compound  space group  system  functional  remark  result
amorphous Ta2O5 surface with an OH density of 4.7 nm⁻²  -  (dimethylamino)trimethylsilane adsorbed, 1.27 nm² cell  transition-state theory on HSE06-D3(BJ)//r2SCAN+rVV10  not checked against measurements; one patch of a glass that a learned potential made; the slab has a lower form  Arrhenius activation energy of molecular desorption at 250 °C 1.29 eV; log10 k_des (k_des in s⁻¹) for desorption of the intact molecule at 150 °C 4.7; log10 k_des (k_des in s⁻¹) for desorption of the intact molecule at 250 °C 7.6; log10 k_des (k_des in s⁻¹) for desorption of the intact molecule at 350 °C 9.6; log10 k_des (k_des in s⁻¹) for desorption of the intact molecule at 450 °C 11.0
Hf0.5Zr0.5O2 in the polar orthorhombic Pca2_1 structure doped with Si at 6.25% of cation sites and containing uncompensated O vacancies at 1.56% of O sites  -  stress-free, one quasi-random Hf15Zr15Si2O63 cell, single domain, axis 1 the long one and 3 along the polarization as counted from fluorite  LDA  not checked against measurements  elastic constant C44 76 GPa; elastic constant C55 43 GPa; elastic constant C66 97 GPa
elemental ruthenium  P6_3/mmc, no. 194  freestanding 0.64-nm-thick (0001)-oriented thin film, 3 atomic layers, with 7.9 F atoms/nm² adsorbed in an ordered layer on the top face, 300 K, current along [11-20]  PBEsol on rescaled r2SCAN geometries  not checked against measurements  Sharvin conductance per width GSh/W at a Fermi-level offset of -0.2 eV 11.5 G₀/nm; Sharvin conductance per width GSh/W at a Fermi-level offset of -0.1 eV 11.7 G₀/nm; Sharvin conductance per width GSh/W at a Fermi-level offset of +0.1 eV 11.9 G₀/nm; Sharvin conductance per width GSh/W at a Fermi-level offset of +0.2 eV 11.9 G₀/nm
InAs:Ge (F-43m, [Ge] = 1.1×10²¹ cm⁻³, 6.25% of the In sublattice)  -  periodic array of neutral dopants, at the undoped r2SCAN+rVV10 lattice, no spin-orbit coupling  TASK on r2SCAN geometries  not checked against measurements  doping-induced valence band edge shift (aligned at the host cores) -0.068 eV; valence-band-edge spectral weight after doping 98 %; Ge share of the VB edge 0.7 %; change in CBM energy due to doping, with the host atom cores as reference -0.336 eV; Bloch spectral weight of the CB edge 89 %; Ge share of the CB edge 7.5 %
methylated amorphous SiO2 (a model of SiOCH), with 2.8 Si-CH3 and 1.4 OH per nm², carrying the product of Ru(chd)(CO)3 → Ru(chd)(CO)2* + CO  -  reaction Ru(chd)(CO)2* + H2 → Ru(chd)(CO)(H2)* + CO, 1.45 nm² cell, gas at 10 Pa  transition-state theory on ωB97M-V//r2SCAN+rVV10  not checked against measurements; an approximate top, which may be no true saddle; an unconfirmed saddle; one patch of a glass that a learned potential made; the slab may have a lower form; with estimated vibrations  log k (base 10, k in s⁻¹) for the surface reaction from the adsorbed state at 250 °C -3.5
InGaZnO4  P2/m  Ca migration by the interstitial mechanism, with its cations ordered, path: the lowest for long-range travel along one line, charge +2  r²SCAN  not checked against measurements  activation energy for migration 1.49 eV
gas-phase reaction TaCl4(O2CH) → TaHCl4 + CO2  -  -  ωB97M(2)//PBE0-D3(BJ)  not checked against measurements  one-step enthalpy of the transition state relative to the reactants at 298 K 145.1 kJ mol⁻¹
molybdenum monophosphide  P-6m2, no. 187  free-standing [10-10] nanowire (d = 0.92 nm), 26 atoms per repeat, as Mo13P13  PBEsol on rescaled r2SCAN geometries  functionals differ widely on its moments  largest atomic moment, m_max 0.00 μ_B
zinc-blende SiGe  F-43m  interstitial B, an ordered alloy, charge +1, C3v symmetry  r²SCAN  the structure may be metastable in r2SCAN; further local modes may be missing  B-Si bond distance at the defect in the 64-site cell with one k-point 2.008 Å; total magnetic moment (spin contribution) 0 μ_B
polar orthorhombic (Pca21) Hf0.5Zr0.5O2 with Ti on 6.25% of the cation sites  -  (111) film at +2% biaxial strain, one quasi-random Hf15Zr15Ti2O64 cell, single domain, axis 1 the long one and 3 along the polarization as counted from fluorite  r2SCAN+rVV10  not checked against measurements  piezoelectric coefficient e33 -1.91 C/m²; piezoelectric coefficient e31 -3.48 C/m²; piezoelectric coefficient e32 -2.30 C/m²; piezoelectric coefficient e15 -0.64 C/m²; piezoelectric coefficient e24 0.62 C/m²
monoclinic zirconium oxide  P2_1/c, no. 14  Ru interstitial defect (Ru_{i})  DD-RSH-CAM  a lower state may be missing; this method missed its lab check  lowest stable net charge -2 e
[Mn(NH3)(OH)(H2O)4]+ in aqueous media  -  octahedral, sextet  ωB97M-V/SMD//B3LYP-D4 with no outer waters  -  orbital energy of the HOMO -8.497 eV; orbital energy of the possibly diffuse LUMO 0.451 eV; continuum solvation free energy ΔG_solv -350.1 kJ mol⁻¹; dipole moment relative to the centre of mass 9.05 D
AlN(10-10), with one F on each top Al and one H on each top N, after adsorbing 8.6 HF per nm²  -  0.93 nm² cell  r2SCAN+rVV10  a rebuilt layer, which a real surface needn't reach  mean Bader charge before the modification, lifted surface Al bonded to 2 F of the added atoms 2.53 e; average Bader atomic charge after the modification, for lifted surface Al bonded to 2 of the added F 2.62 e; mean d(Al–N) of intact back bonds before modification (lifted surface Al bearing 2 added F) 1.893 Å; mean bond length after surface treatment for the retained back bonds to nitrogen of a lifted surface aluminum atom binding 2 added F 1.987 Å
clean Si0.25Ge0.75(001)-2×1  -  band of the antisymmetric Si-H stretch of SiH2 bonded to two Si (one mode per cell) at the reacting site after the step Si2H6(g) → Si2H5* + H* (at the two atoms of one dimer (bare Si and bare Si)), 2.5 nm² cell  r2SCAN+rVV10  not checked against measurements; this method's intensities are noisy on Si and Ge, and weak ones by twofold or more; the product may have lower forms  integrated IR absorption intensity per cell, polarised along the surface normal 0.2 km/mol
reaction N(CH3)2* + N2H4* → HN(CH3)2* + NH2NH* on Mo/N-terminated β-Mo2N(001)  -  -  rev-vdW-DF2  not checked against measurements  reaction energy relative to isolated adsorbed species, without coadsorbate interactions -0.59 eV
Li and Hf co-doped wurtzite AlN (4.17% and 8.33% of cation sites, respectively)  -  stress-free, one quasi-random Al42Hf4Li2N48 cell, single domain  LDA  not checked against measurements  elastic constant C11 346 GPa; elastic constant C12 139 GPa; elastic constant C13 121 GPa; elastic constant C33 296 GPa; elastic constant C44 104 GPa